DFT results

An aluminum atom occupying an iron lattice site (Al_Fe) in ScTaFe2 (No. 225) (1 in 16) was studied in PET-OMat-S (machine-learned potential), where its substitution energy E_sub equals 0.3 eV. Within SevenNet-0 (machine-learned potential), P substituting for S in a sheet of Pt3SSe5 (1 in 4) is found to have a substitution energy E_sub of -0.1 eV. A nitrogen atom occupying an oxygen lattice site (N_O) (site 3 of 3) in GeSi3O8 (No. 65) (1 in 32) was studied in r2SCAN+D3(BJ)-ATM, where its substitution energy E_sub equals 4.7 eV. Within RPBE, a zirconium atom occupying a bismuth lattice site (Zr_Bi) in K2BiNbO6 (No. 225) (1 in 4) (remark: doubtful: it includes the strain energy of another functional's geometry) is found to have a substitution energy E_sub of -8.2 eV. Within DFT-PBE, a silicon atom occupying a phosphorus lattice site (Si_P) (site 2 of 4) in Al6P4AsSb (No. 8) (1 in 12) (remark: doubtful: it includes the strain energy of another functional's geometry) is found to have a substitution energy E_sub of 2.1 eV. A copper atom occupying a sodium lattice site (Cu_Na) in KNa2BN2 (No. 139) (1 in 10) was studied in DFT (LDA) (remark: doubtful: it includes the strain energy of another functional's geometry), where its substitution energy E_sub equals 1.2 eV. Within DFT-PBE, C substituting for N in GaAlNP (P3m1) (1 in 9) (remark: doubtful) is found to have a substitution energy E_sub of 1.5 eV. In substituting for Sn (site 3 of 3) in SnSiGe2 (P3m1) (1 in 9) was studied in PET-MAD-S 1.6 (machine-learned potential), where its substitution energy E_sub equals 0.0 eV.